Computed values

monoclinic CdHgSSe [Cm] by HSE (remark: doubtful: it includes the strain energy of another functional's geometry) → ΔE_mix vs. R3m Hg₂SSe and R3m Cd₂SSe 4.768 meV/atom